Calculated properties

| compound | system | functional | remark | net per-cycle Ir growth at 400 °C [atoms/nm²] |
|---|---|---|---|---|
| thermal atomic layer deposition of iridium on Ir(100) from the CpIr(CO)₂ precursor and N₂H₄ co-reactant | doses: 10 Pa for 2 s then 100 Pa for 10 s, with 5 s purges | a mean-field microkinetic model on optB88-vdW//rev-vdW-DF2 (worse than guessing on published processes) | this model missed its lab check; the precursor already loosens a ligand as it lands; the model has no sink for the precursor's carbon, so any that stays limits growth; self-limited growth | 4.3 |